clean InP(110) surface, surface In atom (bonded to 3 P, and to F of the adsorbate; 0.3 Å below the adsorbate-free surface's top heavy atom) beside reacted ClF3 (split into Cl (on In and P), 2 × F (on In) and F (on P)), surface concentration Γ = 0.68 nm⁻² by r2SCAN on r2SCAN+rVV10 geometries (remark: other products may be lower) => atoms-in-molecules (AIM) charge on In in the ground state 1.06 e, Q_Bader of In (final state, incl. core-hole charge) 1.23 e
CuAu-I ordered InGaAs2, v(As)–Te(As) center, net charge 0 e, In/Ga ordering on alternate (001) planes, unlike the near-random real alloy by DFT-r2SCAN => In Bader charge (one atom, 1.1 Å from the defect center) 0.43 e, q_Bader(As) averaged over 2 atoms 2.9 Å from the defect center -0.68 e, In Bader charge (one atom, 2.9 Å from the defect center) 0.48 e, Ga Bader charge (one atom, 3.7 Å from the defect center) 0.42 e, Ga Bader charge (one atom, 3.8 Å from the defect center) 0.58 e, In Bader charge (one atom, 4.0 Å from the defect center) 0.70 e